Simulation summary

DFT (r2SCAN) gives a neutral O interstitial defect in Sc2S3 (discandium trisulfide) in C2/c (Sc-rich case, periodic cell with 30 atoms) a formation energy of -0.87 eV. MS1 predicts that the (110) surface of ZnSiSb2 in I-42d (10.7 Å film) has an ionization energy of 4.80 eV. r2SCAN+SOC predicts that the (010) surface of MgCdZn3Te5 in Imm2 (8.8 Å film) (remark: doubtful: it includes the strain energy of another functional's geometry) has a surface energy of 0.31 J/m². vdW-DF2 gives CdZn3SeS2Te in Imm2 (remark: doubtful: it includes the strain energy of another functional's geometry) an energy of mixing from CdZn3Se3Te and CdZn3S3Te in the Imm2 structure of 0.835 meV/atom. DFT (PBEsol) gives the (11-20) surface of CaRuGa2 in R-3m (4.2 Å film) a density of states within about 0.2 eV of the Fermi level of 0.740 states/eV per atom. mBEEF predicts that Al3AsSb2 in I-4m2 has a calculated widest gap near the Fermi level of 1.468 eV and a calculated gap between filled and empty levels of 1.468 eV. DFT (r2SCAN) predicts that RbLiH2Cl4 in I222 has a shear modulus (Hill average) of 6.56 GPa, a Young's modulus (Hill average) of 17.25 GPa, a Poisson's ratio (Hill average) of 0.314, a longitudinal speed of sound in a polycrystal of 3.351 km/s, a transverse speed of sound in a polycrystal of 1.743 km/s and an elastic Debye temperature of 205.1 K. hybrid DFT (HSE06) predicts that a neutral Pb vacancy (next to 1 Se and 5 Te) in Pb2CdSeTe2 in C2/m (simulation box of 36 atoms) (remark: doubtful: the cells may differ in a second way, such as a distortion that only some of them made, so their differences needn't come from the stated change) has a calculated widest gap near the Fermi level of 0.791 eV.